First-principles data

Cs2Zn3Zr2S8 in P-1 / DFT (LDA) (remark: doubtful: it includes the strain energy of another functional's geometry) / ΔEf: -1.29 eV atom⁻¹
Tl2SiCl6 in No. 225 / hybrid DFT (HSE06) / ΔEf: -1.14 eV atom⁻¹
ZrWMo2Si8 in P4/mmm / PET-OMat-S (machine-learned potential) / ΔEf: -0.42 eV atom⁻¹
CsMgAgTe2 in No. 119 / DFT-PBEsol / ΔEf: -0.78 eV atom⁻¹
Al3GaSe8 in P1 / PET-OMat-S+D3(BJ) (machine-learned potential) / ΔEf: -0.54 eV atom⁻¹
LiBaOH in No. 129 / SevenNet-l3i5 (machine-learned potential) / ΔEf: -1.44 eV atom⁻¹
ZrSnTe in No. 129 / DFT-PBEsol / ΔEf: -0.77 eV atom⁻¹
Hf2CdC in No. 166 / SCAN+rVV10 / ΔEf: -0.68 eV atom⁻¹
Ti2Ru2NiCuAl2 in No. 115 / SevenNet-l3i5 (machine-learned potential) / ΔEf: -0.63 eV atom⁻¹
Hf2ZrCuN in No. 123 / DFT (r2SCAN) / ΔEf: -0.76 eV atom⁻¹
WTaSi2 in P-6m2 / SCAN / ΔEf: -0.09 eV atom⁻¹
YSc2In3Se6 in C2/m / MS2 (remark: doubtful: it includes the strain energy of another functional's geometry) / ΔEf: -1.26 eV atom⁻¹
SrCaSn in No. 62 / DFT (LDA) / ΔEf: -0.82 eV atom⁻¹
TaVSi2 in No. 10 / hybrid DFT (HSE06) (remark: doubtful: it includes the strain energy of another functional's geometry) / ΔEf: -0.32 eV atom⁻¹
ScAgGa2 in Fm-3m / DFT (r2SCAN) / ΔEf: -0.30 eV atom⁻¹
zinc-blende AlP in No. 216 / RPA@r2SCAN / ΔEf: -0.82 eV atom⁻¹ [experiment: formation enthalpy -166.5 kJ/mol, or -0.8628 eV/atom (single crystal, 298 K)]